{"formula": "SbGaSe2S", "case": "sheet", "xc": "LDA", "ΔHf [eV per atom]": -0.3}
{"formula": "PbSnSSe", "sg": "No. 123", "xc": "rev-vdW-DF2", "ΔHf [eV per atom]": -0.6}
{"formula": "CaSrSi", "sg": "Pnma", "xc": "LDA", "remark": "doubtful: it includes the strain energy of another functional's geometry", "ΔHf [eV per atom]": -0.4}
{"formula": "PdPtAs4", "sg": "P-1", "case": "1 + 1 superlattice", "xc": "GGA-PBEsol", "ΔHf [eV per atom]": -0.3}
{"formula": "Pb2BiTaO6", "sg": "Amm2", "xc": "GGA-PBEsol", "ΔHf [eV per atom]": -1.7}
{"formula": "Sn2Pb2S2SeTe", "sg": "No. 6", "case": "2 + 2 superlattice", "xc": "GGA-PBEsol", "ΔHf [eV per atom]": -0.4}
{"formula": "Ba2SnGeO6", "sg": "No. 123", "case": "1 + 1 superlattice", "xc": "GGA-PBEsol", "ΔHf [eV per atom]": -2.3}
{"formula": "TiCrN2", "sg": "No. 129", "case": "2 + 2 superlattice", "xc": "GGA-PBE", "remark": "not the ground state; doubtful: it includes the strain energy of another functional's geometry", "ΔHf [eV per atom]": -1.1}
{"formula": "Sc2NbVSi4", "sg": "No. 6", "case": "1 + 1 superlattice", "xc": "GGA-PBE", "ΔHf [eV per atom]": -0.7}
{"formula": "SnSi2CGe2", "sg": "No. 44", "xc": "GGA-PBEsol", "ΔHf [eV per atom]": 0.4}
{"formula": "AlGaPAs", "sg": "No. 160", "case": "2 + 2 superlattice", "xc": "GGA-PBEsol", "ΔHf [eV per atom]": -0.4}
{"formula": "Li2AgAuPd2O4", "sg": "No. 25", "case": "1 + 1 superlattice", "xc": "LDA", "remark": "doubtful: it includes the strain energy of another functional's geometry", "ΔHf [eV per atom]": -0.9}